First-principles data

At the r²SCAN level, ScAl2 (P63/mmc) shows a ρλ figure of merit along the worst transport axis of 53.3 ×10⁻¹⁶ Ω m².
According to r2SCAN+rVV10, CuPuBr5 (C2/c) has a saturation magnetization of 0.20 T.
At the r2SCAN+rVV10 level, RaPuCl6 (R-3) shows an energy above the convex hull of 52 meV per atom, a crystal binding energy relative to isolated atoms of 4.06 eV atom⁻¹, a density of 4.36 g/cm^3 and a SOC-corrected formation energy of -2.424 eV atom⁻¹.
At the r²SCAN level, ZnGe2F6 (C2/c) shows an electron effective mass m_n* (density of states) of 2.8 m_e, a conduction band effective density of states N_c at 300 K of 1.2e+20 cm⁻³, an energy of the next conduction band above the lowest one of 0.31 eV, an effective hole mass of 4.4 m_e, a hole density-of-states effective mass of 7.0 m_e and an effective density of states for holes at T = 300 K of 4.7e+20 cm⁻³.
According to r²SCAN, CaLa3Zn2 (P4/mmm) has a Weiss temperature of 24 K.
At the r²SCAN level, BaSr2CaCu (P4/mmm) (remark: metallic, and in good metals electrons carry most of the heat) shows a Pugh ratio (K/G) of 1.77, a longitudinal sound velocity v_L of 3.14 km s⁻¹, a shear wave velocity of 1.78 km s⁻¹, a v_m of 1.98 km s⁻¹, a Debye temperature T_D of 166 K and a κ_min of 0.29 W m-1 K-1.
According to r²SCAN, Rh3Ir2Zn (P4/mmm) has a CIELAB lightness L* of 90, a CIELAB red-green coordinate a* of -2, a colour coordinate b* of 3 and a CIE 1976 a,b chroma of 4.
According to r2SCAN+rVV10, Cs2AgGeCl5 (Cmc21) has a n(Ge 4p) per atom summed over filled states of 1.5, a n(Cl 3p) per atom summed over filled states of 5.6 and a DOS-weighted average of E − E_VBM over occupied Cl 3p states of -2.60 eV.
At the r²SCAN level, Ca2Mg6Sn3 (P-62m) shows a calculated SOC-corrected band gap of 0.00 eV.
According to HSE06, AgCuInF6 (C2/c) has a calculated E_gap of 3.4 eV.
According to HSE06, Tl3PmDy2Se6 (C2/m) (remark: 4f levels left out) has a calculated E_g^dir of 2.18 eV, a calculated SOC-corrected band gap of 1.66 eV and a calculated direct band gap with SOC of 1.99 eV.
According to r²SCAN, ScHf2In3 (P4/mmm) has a ΔH_f of -0.4 eV atom⁻¹.
At the r²SCAN level, V6CrFe (Cmmm) shows an elastic constant C11 of 314 GPa, an elastic constant C12 of 117 GPa, an elastic constant C13 of 67.7 GPa, an elastic constant C22 of 277 GPa, an elastic constant C23 of 133 GPa and an elastic constant C33 of 253 GPa.
According to r2SCAN+rVV10 shifted to the HSE06 gap, Na4MgSi2Te6 (C2) has a principal refractive index at 589 nm (axis close to the bc-plane normal) of 2.60, a refractive index (589 nm, 9° from c) of 2.77 and a n (E ∥ b, λ = 589 nm) of 2.86.
According to r2SCAN+rVV10, Sc5Sb4Te (I4/m) has a ΔH_f of -1.2 eV atom⁻¹.
At the r2SCAN+U level, CsCu2F5 (P21/c) shows an average net Bader charge per Cs atom of 0.93 e, an average net Bader charge per Cu atom of 1.42 e and an average net Bader charge per F atom of -0.76 e.
At the r²SCAN level, La3Mg4Ga4 (Immm) shows an elastic constant C11 of 113 GPa, an elastic constant C12 of 42.8 GPa, an elastic constant C13 of 25.5 GPa, an elastic constant C22 of 86.3 GPa, an elastic constant C23 of 23.8 GPa and an elastic constant C33 of 122 GPa.
At the r²SCAN level, Mg2ZnS3 (Cc) shows a compression modulus of 65 GPa.
According to r2SCAN+rVV10, Ba2LaInS5 (Cmc21) has an average net Bader charge per Ba atom of 1.49 e, an average net Bader charge per La atom of 1.89 e, an average net Bader charge per In atom of 1.30 e and an average net Bader charge per S atom of -1.23 e.
At the r²SCAN level, TiNb3C2As2 (P3m1) shows a density of states at the Fermi level of 0.26 per eV per atom.
At the r²SCAN level, CaAgGa2 (Pnma) shows an average net Bader charge per Ca atom of 1.36 e, an average net Bader charge per Ag atom of -0.54 e and an average net Bader charge per Ga atom of -0.41 e.
At the r²SCAN level, Ba4O3F2 (C2/m) shows a ΔH_f of -3.2 eV atom⁻¹.
According to r²SCAN, Ba2CaPaO6 (P21/c) has a calculated E_gap of 0.0 eV.
At the r2SCAN+rVV10 level, Na3ScPu2Se6 (C2/m) shows an onset of opposite-spin states below the top of the valence band of 1.33 eV and a CBM offset between the two spin channels of 0.65 eV.